| Formula | Case | Method | Remark | Isotropic component of the ⁶⁹Ga hyperfine coupling tensor [MHz] | ⁶⁹Ga hyperfine tensor principal component with the smallest absolute value [MHz] | Gallium-69 principal hyperfine parameter A of intermediate magnitude [MHz] | ⁶⁹Ga hyperfine coupling Azz (largest-magnitude principal value) [MHz] |
|---|---|---|---|---|---|---|---|
| a-GaZnO (Ga:Zn = 1:1) | Ga atom (neighbours O at 1.85, 1.90 and 1.92 Å; H at 1.57 Å; nearest metal Ga at 2.94 Å; 1.57 Å from the defect) at an O vacancy holding one H (charge 0; as H on metal; the missing O was bonded to 1 Ga and 3 Zn; nearest metals Ga at 1.9 Å, Zn at 2.4 Å, Zn at 2.6 Å, Ga at 2.8 Å and Zn at 2.9 Å) | LAK on r2SCAN geometries | not checked against measurements; a learned potential made the glass; the isotropic part lacks core polarization; this form is never the stable one in HSE06 | 54.9 | 51.0 | 51.3 | 62.4 |
| glassy InGaZnO4 | Ga atom (neighbours O at 1.83, 1.85, 1.86 and 1.87 Å; nearest metal Zn at 3.08 Å; 2.39 Å from the defect) at interstitial H (charge 0; as H on metal; nearest metals Zn at 1.7 Å, Ga at 2.4 Å, In at 2.7 Å, Zn at 2.8 Å and Ga at 2.9 Å) | r2SCAN | a learned potential made the glass; the structure isn't a minimum in HSE06; this method's Ga and In couplings were 30 to 70% too small in two measured radicals; the isotropic part lacks core polarization; this form is never the stable one in HSE06 | -40.0 | -39.2 | -39.4 | -41.4 |
| amorphous In-Ga oxide (In:Ga = 1:5) | Ga atom (neighbours O at 1.87, 1.87 and 1.89 Å; nearest metal Ga at 3.19 Å; 1.9 Å from the defect) with the most spin in its sphere at an O vacancy (charge +1; the missing O was bonded to 1 In and 3 Ga; nearest metals Ga at 1.9 Å, Ga at 2.2 Å, Ga at 2.3 Å, In at 2.5 Å and Ga at 3.4 Å) | HSE06 on r2SCAN geometries | not checked against measurements; a learned potential made the glass; this method's Ga and In couplings were 30 to 70% too small in two measured radicals; the isotropic part lacks core polarization; this form is never the stable one in HSE06 | 2213 | 2156 | 2158 | 2325 |
| amorphous Ga-Zn oxide (Ga:Zn = 5:1) | Ga atom (neighbours O at 1.83, 1.93 and 2.05 Å; nearest metal Ga at 3.18 Å; 1.82 Å from the defect) with the most spin in its sphere at an O vacancy (charge +1; the missing O was bonded to 3 Ga; nearest metals Ga at 1.8 Å, Ga at 2.1 Å, Ga at 2.6 Å, Ga at 3.1 Å and Ga at 3.1 Å) | r2SCAN | not checked against measurements; a learned potential made the glass; this method's Ga and In couplings were 30 to 70% too small in two measured radicals; the isotropic part lacks core polarization; this form is never the stable one in HSE06 | 4263 | 4191 | 4192 | 4406 |
| a-GaZnO (Ga:Zn = 1:5) | Ga atom (neighbours O at 1.83, 1.83 and 1.87 Å; nearest metal Zn at 2.80 Å; 1.69 Å from the defect) with the most spin in its sphere at an O vacancy (charge +1; the missing O was bonded to 1 Ga and 3 Zn; nearest metals Ga at 1.7 Å, Zn at 1.8 Å, Zn at 2.8 Å, Zn at 2.8 Å and Zn at 3.1 Å) | LAK on r2SCAN geometries | not checked against measurements; a learned potential made the glass; the isotropic part lacks core polarization; this form is never the stable one in HSE06 | 1412 | 1340 | 1344 | 1552 |
| a-InGaZnO (In:Ga:Zn = 1:4:1) | Ga atom (neighbours O at 1.80, 1.84 and 1.87 Å; nearest metal Ga at 2.94 Å; 1.86 Å from the defect) with the most spin in its sphere at an O vacancy (charge +1; the missing O was bonded to 1 In and 2 Ga; nearest metals Ga at 1.8 Å, Ga at 1.9 Å, In at 2.2 Å, Ga at 3.0 Å and Ga at 3.2 Å) | HSE06 on r2SCAN geometries | not checked against measurements; a learned potential made the glass; this method's Ga and In couplings were 30 to 70% too small in two measured radicals; the isotropic part lacks core polarization; this form is never the stable one in HSE06 | 1139 | 1075 | 1077 | 1263 |
| glassy Ga2O3 | Ga atom (neighbours O at 1.88, 1.89, 1.95, 1.95 and 2.07 Å; nearest metal Ga at 2.84 Å; 4.44 Å from the defect) at an O vacancy holding one H (charge 0; as H on metal; the missing O was bonded to 3 Ga; nearest metals Ga at 1.9 Å, Ga at 2.0 Å, Ga at 3.0 Å, Ga at 3.0 Å and Ga at 3.0 Å) | HSE06 on r2SCAN geometries | not checked against measurements; a learned potential made the glass; this method's Ga and In couplings were 30 to 70% too small in two measured radicals; the isotropic part lacks core polarization; this form is never the stable one in HSE06 | 84.0 | 82.0 | 82.0 | 88.0 |
| a-GaZnO (Ga:Zn = 1:2) | Ga atom (neighbours O at 1.83, 1.86, 1.86 and 1.90 Å; nearest metal Ga at 3.00 Å; 2.71 Å from the defect) at interstitial H (charge 0; as H on metal; nearest metals Zn at 1.7 Å, Ga at 1.9 Å, Ga at 2.7 Å, Zn at 2.9 Å and Ga at 2.9 Å) | LAK on r2SCAN geometries | a learned potential made the glass; the structure isn't a minimum in HSE06; the isotropic part lacks core polarization; this form is never the stable one in HSE06 | -31.3 | -30.0 | -31.6 | -32.3 |
| a-InGaZnO (In:Ga:Zn = 1:3:2) | Ga atom (neighbours O at 1.82, 1.92 and 1.95 Å; H at 1.95 Å; nearest metal Zn at 2.70 Å; 1.69 Å from the defect) with the most spin in its sphere at an O vacancy holding one H (charge 0; as H on metal; the missing O was bonded to 2 Ga and 1 Zn; nearest metals Ga at 1.7 Å, Zn at 1.9 Å, Ga at 1.9 Å, Ga at 2.9 Å and Zn at 3.5 Å) | LAK on r2SCAN geometries | not checked against measurements; a learned potential made the glass; the isotropic part lacks core polarization; this form is never the stable one in HSE06 | 2332 | 2259 | 2264 | 2474 |
| a-GaZnO (Ga:Zn = 2:1) | Ga atom (neighbours O at 1.82, 1.82, 1.89 and 2.02 Å; nearest metal Zn at 2.84 Å; 4.64 Å from the defect) at an O vacancy holding one H (charge 0; as H on metal; the missing O was bonded to 2 Ga and 1 Zn; nearest metals Ga at 1.8 Å, Ga at 2.1 Å, Zn at 2.4 Å, Ga at 3.6 Å and Ga at 3.6 Å) | HSE06 on r2SCAN geometries | not checked against measurements; a learned potential made the glass; it may ionize in a larger cell; this method's Ga and In couplings were 30 to 70% too small in two measured radicals; the isotropic part lacks core polarization; this form is never the stable one in HSE06 | 180 | 176 | 177 | 187 |
| a-InGaZnO (In:Ga:Zn = 1:2:1) | Ga atom (neighbours O at 1.78, 1.79 and 1.89 Å; nearest metal Zn at 2.73 Å; 1.83 Å from the defect) at an O vacancy holding one H (charge 0; as H on metal; the missing O was bonded to 1 In and 2 Ga; nearest metals In at 1.5 Å, Ga at 1.8 Å, Zn at 2.3 Å, Ga at 2.8 Å and Zn at 3.7 Å) | LAK on r2SCAN geometries | not checked against measurements; a learned potential made the glass; the isotropic part lacks core polarization; this form is never the stable one in HSE06 | 444 | 390 | 395 | 546 |
| amorphous In-Ga oxide (In:Ga = 1:2) | Ga atom (neighbours O at 1.83, 1.86, 1.89 and 1.98 Å; H at 2.11 Å; nearest metal Ga at 3.08 Å; 2.11 Å from the defect) at interstitial H (charge 0; as H on metal; nearest metals Ga at 2.1 Å, Ga at 2.5 Å, In at 2.5 Å, Ga at 2.6 Å and Ga at 3.1 Å) | HSE06 on r2SCAN geometries | a learned potential made the glass; this method's Ga and In couplings were 30 to 70% too small in two measured radicals; the isotropic part lacks core polarization; this form is never the stable one in HSE06 | -122 | -112 | -125 | -127 |